First-principles data

InGaZnO₄ in the amorphous phase, O atom (bonded to 1 In, 1 Ga and 1 Zn; 3.65 Å from the defect) at an O vacancy (charge 0; the missing O was bonded to 1 In, 1 Ga and 2 Zn; nearest metals Ga at 1.7 Å, Zn at 1.8 Å, Zn at 2.3 Å, In at 2.4 Å and Zn at 3.2 Å) / r2SCAN meta-GGA (remark: not checked against measurements; a learned potential made the glass; with the core hole its sign may differ) / O 1s binding energy shift in the initial-state approximation, relative to the O mean in the pristine film -0.92 eV / O 1s binding energy shift in the initial-state approximation, relative to the same atom without the defect -0.22 eV
amorphous InGaZnO_x (In/Ga/Zn molar ratio 2/1/1), O atom (bonded to 3 In and 1 Zn; 2.79 Å from the defect) at interstitial H (charge -1; as H on metal; nearest metals Zn at 1.6 Å, Ga at 1.8 Å, In at 3.0 Å, In at 3.2 Å and Zn at 3.3 Å) / r2SCAN meta-GGA (remark: not checked against measurements; a learned potential made the glass; usually not the lowest form at this charge; without the cell's charged background, about 0.2 eV higher per unit of positive charge; with the core hole its sign may differ) / O 1s binding energy shift in the initial-state approximation, relative to the O mean in the pristine film 0.91 eV / O 1s binding energy shift in the initial-state approximation, relative to the same atom without the defect -0.31 eV
a-In-Zn-O (cation ratio In:Zn = 1:1), O atom (bonded to 4 Zn; 2.94 Å from the defect) at an O vacancy (charge +2; the missing O was bonded to 2 In and 1 Zn; nearest metals In at 2.0 Å, In at 2.1 Å, Zn at 2.8 Å, Zn at 3.3 Å and Zn at 3.5 Å) / r2SCAN meta-GGA (remark: not checked against measurements; a learned potential made the glass; without the cell's charged background, about 0.2 eV higher per unit of positive charge; with the core hole its sign may differ) / O 1s binding energy shift in the initial-state approximation, relative to the O mean in the pristine film 0.49 eV / O 1s binding energy shift in the initial-state approximation, relative to the same atom without the defect 0.11 eV
amorphous InGaZnO_x (In/Ga/Zn molar ratio 4/1/1), O atom (bonded to 2 In, 1 Ga and 1 Zn; 2.54 Å from the defect) at an O vacancy holding one H (charge +1; as H on metal; the missing O was bonded to 2 In, 1 Ga and 1 Zn; nearest metals Ga at 2.0 Å, Zn at 2.2 Å, In at 2.4 Å, In at 2.6 Å and In at 2.8 Å) / r2SCAN meta-GGA (remark: not checked against measurements; a learned potential made the glass; without the cell's charged background, about 0.2 eV higher per unit of positive charge; with the core hole its sign may differ) / O 1s binding energy shift in the initial-state approximation, relative to the O mean in the pristine film 0.45 eV / O 1s binding energy shift in the initial-state approximation, relative to the same atom without the defect 0.17 eV